Simulation summary

r2SCAN with HSE06 band edges gives a film of Ru3Be on SiO2 (remark: a learned potential made the glass; doubtful) a hole barrier of 4.85 eV.

r2SCAN with HSE06 band edges predicts that a film of Nb3Si on HfO2 (remark: a learned potential made the glass; doubtful) has a hole barrier of 4.09 eV.

r2SCAN with HSE06 band edges gives a film of NiSb on ZrO2 (remark: a learned potential made the glass; doubtful) a hole barrier of 3.20 eV.

r2SCAN with HSE06 band edges predicts that a film of AuNb on SiO2 (remark: a learned potential made the glass; doubtful) has a hole barrier of 4.89 eV.

r2SCAN with hybrid band edges predicts that Ta0.6Zn0.4O1.9 on a GaN substrate (remark: a learned potential made the glass) has a hole barrier of 1.17 eV.

r2SCAN with HSE06 band edges gives a film of Tl on HfO2 (remark: a learned potential made the glass; doubtful) a hole barrier of 4.05 eV.

r2SCAN with hybrid band edges gives amorphous Al0.6Sn0.4O1.24N0.31 on GaN (remark: a learned potential made the glass) a hole barrier of 0.316 eV.

r2SCAN with HSE06 band edges predicts that a film of V3Hf on ZrO2 (remark: a learned potential made the glass; doubtful) has a hole barrier of 4.17 eV.

r2SCAN with HSE06 band edges gives a film of Pb on Al2O3 (remark: a learned potential made the glass; doubtful) a hole barrier of 4.21 eV.

r2SCAN with HSE06 band edges predicts that a film of Co3Ir on HfO2 (remark: a learned potential made the glass; doubtful) has a hole barrier of 3.52 eV.

r2SCAN+rVV10 with HSE06 band edges gives the tetragonal Nb3Si2(110)/tetragonal Bi2O2Te(103) interface (remark: this method failed a lab check: a barrier's change between two metals on one substrate) a hole barrier of 0.698 eV.

r2SCAN with HSE06 band edges predicts that a film of AgSr on SiO2 (remark: a learned potential made the glass; doubtful) has a hole barrier of 6.30 eV.